Q: What does r²SCAN+rVV10 give for an N atom (bonded to 2 C and Sn; N-C 1.44 to 1.45 Å, N-Sn 2.07 Å) of intact adsorbed Sn(NMe2)4 on hydroxylated monoclinic HfO$_{2}$($\bar{1}$11) surface (2.3 terminal OH/nm², 2.3 bridging OH/nm²) (adsorption density 0.76 nm⁻²) (remark: at best metastable, as a reacted form is lower)?
A: The vertical position with respect to the top non-H surface atom prior to adsorption is 3.1 Å.